Computed values

According to DD-r2SCAN, a defect pair of a substitutional zinc atom and carbon at an interstitial site in Si (silicon) (spin-polarized, total moment 0 μB at charge state 0 and 1 μB at charge state -1, not the lowest-energy structure but a metastable one at charge state -1) (remark: it has rearranged away from the named sites; the same atoms are lower as another defect; such values missed their lab check) has an emission FWHM at 0 K for hole capture in charge state -1 of 0.07 eV.
According to HISS, an iron atom occupying a silicon lattice site in 4H-silicon carbide (h configuration on the Si sublattice, M(q = -1) = 5 μ_B, M(q = -2) = 4 μ_B) (remark: such values missed their lab check) has an emission FWHM at 0 K for hole capture in charge state -2 of 0.41 eV.
According to hybrid DFT (HSE06), Au on Ti's site in rutile TiO2 (space group P42/mnm) (net spin 1 μB at charge -2 and 0 μB at charge -3, in a metastable form at charge -2) (remark: depends on the cell's size; the host also self-traps holes; a lower state was found; such values missed their lab check) has an emission FWHM at 0 K for hole capture in charge state -3 of 0.42 eV.